With PBEsol, we obtain for the (010) surface of Pt2Mo-type VNi2 (8.8 Å slab) a mean distance to the nearest neighbour of 2.459 Å, a distance between the film's outermost nuclei of 7.034 Å and a shortest distance between two atoms of 2.427 Å.
With PBEsol, we obtain for the (100) surface of Co2NiSi6 (No. 71) (5.7 Å slab) a mean distance to the nearest neighbour of 2.286 Å, a distance between the film's outermost nuclei of 3.762 Å and a shortest distance between two atoms of 2.274 Å.
Calculations on an isolated sheet of MoSeTe (No. 11) (1L) with PBE+D3(BJ) yield a mean distance to the nearest neighbour of 2.607 Å, a height between the outermost atoms of 3.733 Å, a lattice constant a of 3.246 Å and a lattice constant b of 6.290 Å.
Calculations on the (100) surface of lithium iron arsenide (No. 129) (5.6 Å slab) with PBEsol (remark: doubtful) yield a mean distance to the nearest neighbour of 2.407 Å, a distance between the film's outermost nuclei of 3.911 Å and a shortest distance between two atoms of 2.254 Å.
With PBE, we obtain for the (010) surface of Ba2AlAs (No. 38) (7.6 Å slab) a mean distance to the nearest neighbour of 3.024 Å, a distance between the film's outermost nuclei of 5.179 Å and a shortest distance between two atoms of 2.610 Å.
With PBEsol, we obtain for the (11-20) surface of MgCdZn2S4 (P3m1) (5.9 Å film) a mean distance to the nearest neighbour of 2.311 Å, a distance between the film's outermost nuclei of 4.376 Å and a shortest distance between two atoms of 2.237 Å.
With r²SCAN, we obtain for the (010) surface of ordered Sn0.5Ge0.5Te (No. 8) (10.7 Å slab) a mean distance to the nearest neighbour of 2.796 Å, a distance between the film's outermost nuclei of 8.584 Å and a shortest distance between two atoms of 2.602 Å.
With PBEsol, we obtain for the (11-20) surface of CoNiAl (No. 156) (3.9 Å slab) a mean distance to the nearest neighbour of 2.357 Å, a distance between the film's outermost nuclei of 2.866 Å and a shortest distance between two atoms of 2.191 Å.
With rVV10, we obtain for an isolated sheet of TiSnSe4 (No. 10) (1L) a mean distance to the nearest neighbour of 2.636 Å, a height between the outermost atoms of 3.205 Å, a lattice constant a of 3.682 Å and a lattice constant b of 6.689 Å.
Calculations on the (11-20) surface of ScInAlN3 (No. 156) (9.4 Å slab) with PBE yield a mean distance to the nearest neighbour of 2.020 Å, a distance between the film's outermost nuclei of 8.447 Å and a shortest distance between two atoms of 1.867 Å.
With PBE, we obtain for the (010) surface of PtPd2Hg (C2/m) (7.3 Å film) a mean distance to the nearest neighbour of 2.725 Å, a distance between the film's outermost nuclei of 6.231 Å and a shortest distance between two atoms of 2.640 Å.
Calculations on the (100) surface of Co2InSb (P21) (9.9 Å film) with PBEsol yield a mean distance to the nearest neighbour of 2.502 Å, a distance between the film's outermost nuclei of 10.07 Å and a shortest distance between two atoms of 2.361 Å.
With PBEsol, we obtain for the (110) surface of NaCl-type strontium monoselenide (19.7 Å slab) a mean distance to the nearest neighbour of 3.053 Å, a distance between the film's outermost nuclei of 17.56 Å and a shortest distance between two atoms of 2.978 Å.
With PBEsol, we obtain for the (100) surface of Li2CaSiO4 (I-42m) (7.5 Å film) a mean distance to the nearest neighbour of 1.785 Å, a distance between the film's outermost nuclei of 6.886 Å and a shortest distance between two atoms of 1.625 Å.
With r²SCAN, we obtain for the (100) surface of TaSiAs (No. 129) (5.2 Å slab) a mean distance to the nearest neighbour of 2.585 Å, a distance between the film's outermost nuclei of 3.490 Å and a shortest distance between two atoms of 2.475 Å.
With PBE, we obtain for the (010) surface of Ge2STe (Cm) (4.0 Å film) a mean distance to the nearest neighbour of 2.530 Å, a distance between the film's outermost nuclei of 2.102 Å and a shortest distance between two atoms of 2.437 Å.
Calculations on the (111) surface of cubic strontium difluoride (9.9 Å slab) with r²SCAN yield a mean distance to the nearest neighbour of 2.496 Å, a distance between the film's outermost nuclei of 8.309 Å and a shortest distance between two atoms of 2.492 Å.
Calculations on the (11-20) surface of PtNiAl3 (No. 156) (4.2 Å slab) with PBE yield a mean distance to the nearest neighbour of 2.487 Å, a distance between the film's outermost nuclei of 2.147 Å and a shortest distance between two atoms of 2.469 Å.
With PBEsol, we obtain for an isolated sheet of In3Ga3Se4S2 a mean distance to the nearest neighbour of 2.467 Å, a height between the outermost atoms of 5.190 Å, a lattice constant a of 3.803 Å, a lattice constant b of 19.81 Å, a mean distance from In to its 4 nearest neighbours of 2.584 Å and a mean distance from Ga to its 4 nearest neighbours of 2.489 Å.
Calculations on the (11-20) surface of Ge2SiC (No. 156) (3.5 Å slab) with r²SCAN yield a mean distance to the nearest neighbour of 1.970 Å, a distance between the film's outermost nuclei of 2.723 Å and a shortest distance between two atoms of 1.842 Å.
Calculations on an isolated sheet of ordered GaTe0.5Se0.5 (No. 160) (4L) with r2SCAN+D3(BJ) yield a mean distance to the nearest neighbour of 2.496 Å, a height between the outermost atoms of 29.42 Å and a mean spacing of the layers of 8.196 Å.
Calculations on the (11-20) surface of ordered Sc0.5Ga0.5N (No. 166) (7.8 Å slab) with PBEsol yield a mean distance to the nearest neighbour of 2.064 Å, a distance between the film's outermost nuclei of 6.207 Å and a shortest distance between two atoms of 2.042 Å.
Calculations on the (100) surface of ScTaRu2Si2 (Pmn21) (4.0 Å film) with PBE yield a mean distance to the nearest neighbour of 2.473 Å, a distance between the film's outermost nuclei of 2.637 Å and a shortest distance between two atoms of 2.352 Å.
With PBEsol, we obtain for the (001) surface of TiNiSi2 (Pmmn) (9.7 Å film) a mean distance to the nearest neighbour of 2.355 Å, a distance between the film's outermost nuclei of 7.808 Å and a shortest distance between two atoms of 2.282 Å.